Computed values

formula & space group & system & method & remark & result \\
\hline
Li2SiSe2S & Cmc2_1, no. 36 & - & r2SCAN & - & hole conductivity effective mass (directional harmonic mean) 0.895 m_0 \\
Co4CuAl3 & R-3m, no. 166 & same cell size and shape as Rh4CuAl3 & TASK & - & average DOS within approximately ±0.2 eV of the Fermi level 0.654 states/eV per atom \\
NbPd3Zn2 & P4/mmm, no. 123 & - & r2SCAN & - & volume 14.7 Å^3/atom \\
Mg8Cu5AuGe2 & C2/m, no. 12 & under 8 GPa & r2SCAN & - & volume 14.8 Å^3/atom \\
ordered Zn0.5Cd0.5Sn2O3 & Pm, no. 6 & under 2.5 GPa & HSE06 & - & calculated min. direct gap 1.796 eV \\
ScPt3Ge & P4mm, no. 99 & - & PBEsol & - & volume 17.8 Å^3/atom \\
B2 NpTe & - & - & PBEsol & - & a-axis length 3.685 Å; mass density 12.10 g/cm³; avg. NN distance rNN 3.192 Å \\
CsZnCdBO3Cl2 & R3, no. 146 & under 1 GPa & HSE06 & - & volumetric strain -3.672 % \\
Ir3Ni2 & R-3m, no. 166 & - & r2SCAN & - & calculated band gap 0.00 eV \\
TiV5Cr2 & I4/mmm, no. 139 & same cell size and shape as TiV5W2 & PBEsol & - & average DOS within approximately ±0.2 eV of the Fermi level 1.707 states/eV per atom; maximum spin magnetic moment on a single atom 0.000 μ_B \\
Ta2IrAl5 & C2/m, no. 12 & under uniaxial strain of +3.6% in the [010] direction & AM05 & - & average DOS within approximately ±0.2 eV of the Fermi level 0.557 states/eV per atom \\
Pt3Ni & P4/mmm, no. 123 & under uniaxial strain of +1.6% in the [001] direction, other dimensions fixed & r2SCAN & - & magnetic moment per atom 0.50 μB/atom \\
In3Ga3PSb5 & Pmm2, no. 25 & -2.4% (001) biaxial strain & r2SCAN & - & average DOS within approximately ±0.4 eV of the Fermi level 0.344 states/eV per atom; energy relative to the unstrained structure -6.847 meV/atom; mean in-plane normal stress in the tension-positive convention -0.125 GPa \\
V2Se5 & P2_1/m, no. 11 & - & rev-vdW-DF2 & - & volume 22.6 Å^3/atom \\
B3 BeS & - & ε_biax = +2% in the (001) plane, all other strains zero & LDA (VWN) & - & hole conductivity effective mass (directional harmonic mean) 0.498 m_0 \\
Pt3PbSb2 & Cmcm, no. 63 & - & r2SCAN+rVV10+SOC & - & average DOS within approximately ±0.4 eV of the Fermi level 0.439 states/eV per atom \\
BaAgAsS4 & I-4, no. 82 & - & r2SCAN & - & formation enthalpy -0.78 eV per atom \\
SrB2S4 & I4/m & - & PET-MAD-S 1.6 (machine-learned potential) & without LO-TO splitting & highest optical phonon frequency at Γ 802 cm⁻¹ \\
SnC & P63mc & - & PET-MAD-S 1.6+D3(BJ) (machine-learned potential) & - & volume 15.9 Å^3/atom \\
Np2Te5 & P4_2/nmc, no. 137 & - & PET-OMat-S (machine-learned potential) & - & formation enthalpy -0.60 eV per atom \\
CaZnSiGeN4 & I-4, no. 82 & +2% (001) biaxial strain & r2SCAN & - & energy relative to the unstrained structure 3.700 meV/atom; mean in-plane normal stress in the tension-positive convention 2.483 GPa \\
Rb2CdSi & Cmcm & - & SevenNet-l3i5 (machine-learned potential) & - & VRH shear modulus G 6.14 GPa; E_Hill 16.32 GPa; Poisson's ratio νH in the Hill approximation 0.330; isotropic aggregate VP 2.676 km s⁻¹; transverse elastic wave velocity in the polycrystal 1.348 km s⁻¹; Debye temperature from elastic constants 133.5 K \\
Co4Au5 & I4/mmm, no. 139 & spin-restricted & PBEsol & - & calculated band gap 0.00 eV \\
Sb2STe2 & P2/m, no. 10 & - & rev-vdW-DF2 & - & K0 34 GPa \\
TaCu & R-3m, no. 166 & - & vdW-DF3-opt1 & - & average DOS within approximately ±0.2 eV of the Fermi level 0.774 states/eV per atom; mean Fermi velocity ⟨vF⟩ 5.401 10⁵ m/s; energy relative to the CsCl-type phase 81.44 meV/atom \\
RuMn & P4/mmm, no. 123 & - & HSE06 & doubtful: it relaxed to a cell whose proportions differ from the given one's by over 8% & isotropic aggregate VP 4.784 km s⁻¹; transverse elastic wave velocity in the polycrystal 2.233 km s⁻¹; Debye temperature from elastic constants 304.1 K \\
Re2IrNi3Ga2 & P-4m2, no. 115 & - & LDA & without LO-TO splitting & highest optical phonon frequency at Γ 258 cm⁻¹ \\
NbCr5Mo6 & Immm, no. 71 & - & PET-OMat-S (machine-learned potential) & without LO-TO splitting & highest optical phonon frequency at Γ 287 cm⁻¹ \\
Ba2LaNbO6 & C2/m & +1.5% uniaxial strain along [010] & HSE06 & - & a-axis length 10.47 Å; lattice parameter b 6.166 Å; cell length c 6.104 Å; mass density 6.207 g/cm³; avg. NN distance rNN 2.170 Å; shortest Nb–neighbor distance in the first coordination shell 1.991 Å \\
HfNi2Si2 & I4/mmm, no. 139 & under uniaxial strain of -0.5% in the [110] direction & PBEsol & - & volume 13.2 Å^3/atom \\
LaPtGaSi & Cmcm & - & PET-OMat-S (machine-learned potential) & - & K0 95 GPa \\
InCdCrBr6 & P312, no. 149 & - & HSE06 & - & magnetic moment per atom 0.33 μB/atom \\